Calculated properties

Task: estimate the HSEsol result for Li₂CdAl₂Te₅ in P3m1, trigonal.
Answer: calculated band gap Eg 1.12 eV

Task: estimate the r²SCAN+U result for KMn₄NCl₆ in P4̄2₁m, tetragonal.
Answer: calculated band gap Eg 3.00 eV

Task: estimate the r2SCAN meta-GGA result for K4Ta6O17 in Cmmm.
Answer: calculated minimum direct band gap 2.40 eV

Q: What does r2SCAN meta-GGA give for K₂LiScH₆ in Fm3̄m, cubic (NM calculation)?
A: The mass density is 1.62 g/cm³ and the cohesive energy is 2.52 eV per atom.

Q: What does HSE06 hybrid DFT give for Sr₃Ga₂P₄ in C2/c, monoclinic?
A: The calculated band gap Eg is 1.78 eV.

Task: estimate the r²SCAN+rVV10 result for Hg3Au2S4 in I222.
Answer: enthalpy of formation -0.15 eV per atom

Q: What does GW (G0W0@r²SCAN) give for NaLiBeF₄ in P3̄m1, trigonal?
A: The calculated band gap Eg is 12.58 eV.

Q: What does r2SCAN meta-GGA give for Fe₂InCrS₆ in P1̄, triclinic (remark: the magnetic order is undecided)?
A: The net magnetization is 0.30 μB/atom.

Task: estimate the r2SCAN meta-GGA result for CdNiO₃ in R3̄, rhombohedral.
Answer: bulk modulus B0 175 GPa

Q: What does r2SCAN meta-GGA give for Ir₃Si in I4/mcm, tetragonal?
A: The volume per atom is 13.7 Å³/atom.

Task: estimate the DFT (PBE) result for KAg₂SbSe₄ in I222, orthorhombic.
Answer: volume per atom 30.8 Å³/atom

Q: What does r²SCAN+rVV10 give for Li2PdF6 in P-31m?
A: The mass density is 3.86 g/cm³, the formation energy with respect to competing phases is 59 meV/atom and the cohesive energy is 3.71 eV per atom.
Measurements on Li2PdF6 (Na2SnF6 type, P42/mnm) find a density of 4 g/cm³ (pycnometry).

Q: What does DFT (PBE) give for Gd₃In in Pm3̄m, cubic?
A: The maximum local magnetic moment is 7.38 μ_B, the net magnetization is 2.26 T, the magnitude of the spin polarisation P at the Fermi energy is 27 % and the energy gain of the FM state over the most stable alternative spin configuration is 19 meV per magnetic atom.

Q: What does r²SCAN+rVV10 give for CoPt4SnSe12 in C2/m (no spin)?
A: The enthalpy of formation is -0.42 eV per atom.

Task: estimate the r2SCAN meta-GGA result for LiMn₃AsTe₂ in P2₁/m, monoclinic.
Answer: enthalpy of formation -0.65 eV per atom

Q: What does HSEsol give for ZnBe₂Pt₂S₅ in Imm2, orthorhombic?
A: The volume per atom is 16.7 Å³/atom.

Q: What does r2SCAN meta-GGA give for NiAl3 in Cmcm?
A: The bulk modulus B0 is 120 GPa.

Q: What does DFT (PBE) give for Sr2RhNbO6 in P21/c?
A: The volume per atom is 12.8 Å³/atom.

Task: estimate the DD-r²SCANH result for silicon(IV) oxide in I4̄2d, tetragonal.
Answer: smallest vertical gap relative to the band gap Eg, both from DD-r2SCANH 0.00 eV

Q: What does r2SCAN meta-GGA give for CsBa₂NpO₆ in P2₁, monoclinic?
A: The mass density is 6.52 g/cm³, the formation energy with respect to competing phases is -15 meV/atom and the cohesive energy is 5.49 eV per atom.

Q: What does r²SCAN+U give for LaFeRuO6 in P21/m?
A: The maximum local magnetic moment is 3.81 μ_B, the net magnetization is 0.00 T, the magnitude of the spin polarisation P at the Fermi energy is 0.0 % and the energy gain of the FM state over the most stable alternative spin configuration is -6.5 meV per magnetic atom.

Q: What does DFT (PBE) give for Ga2SiTe in I-42d?
A: The enthalpy of formation is -0.15 eV per atom.

Task: estimate the r2SCAN meta-GGA result for VBeGe in P63/mmc.
Answer: volume per atom 12.3 Å³/atom

Q: What does r2SCAN meta-GGA give for CdMn3S4 in Cmmm?
A: The calculated minimum direct band gap is 0.81 eV.

Task: estimate the r²SCAN+U result for CaCo4O5 in Pbcn.
Answer: maximum local magnetic moment 2.46 μ_B, net magnetization 0.00 T and energy gain of the FM state over the most stable alternative spin configuration -43 meV per magnetic atom

Q: What does r2SCAN meta-GGA give for SrNi₃Pd₂Sb₃ in Cmcm, orthorhombic?
A: The mass density is 8.10 g/cm³, the formation energy with respect to competing phases is 54 meV/atom, the cohesive energy is 3.97 eV per atom and the DOS at the Fermi level is 0.43 per eV per atom.

Q: What does r2SCAN meta-GGA give for antiperovskite Co₃SnN?
A: The enthalpy of formation is 0.11 eV per atom.

Q: What does r2SCAN meta-GGA give for CaMgRh₂In₂ in P2₁/m, monoclinic (NM calculation)?
A: The enthalpy of formation is -0.50 eV per atom.

Task: estimate the vdW-DF3-opt2 result for BiHgS₂Cl in C2/m, monoclinic.
Answer: enthalpy of formation -0.47 eV per atom

Q: What does DFT (PBE) give for Cs₂HgTe₂ in I4/mmm, tetragonal?
A: The mass density is 4.05 g/cm³, the formation energy with respect to competing phases is 9 meV/atom and the cohesive energy is 2.09 eV per atom.

Task: estimate the r²SCAN+U+rVV10 result for Tl₂TiCl₅ in P4/mmm, tetragonal.
Answer: enthalpy of formation -1.52 eV per atom

Task: estimate the r2SCAN meta-GGA result for NaBrF₂ in I4̄2d, tetragonal.
Answer: enthalpy of formation -1.77 eV per atom